{"compound": "CH3CHCH2 adsorbed on Si-terminated IrSi(011) (axes b < a < c) precovered with 5.1 Cl per nm²", "system": "1.57 nm² cell", "method": "rev-vdW-DF2", "d(C_ads–Ir_surf), shortest [Å]": 2.20, "d(C_ads–Si_surf), shortest [Å]": 1.89, "longest C-H bond length in the adsorbate [Å]": 1.11, "longest C-C bond length in the adsorbate [Å]": 1.53}